DFT results

When Na5TlO4 (space group Pmmn) is calculated with r²SCAN, the ΔHf is -1.32 eV/atom.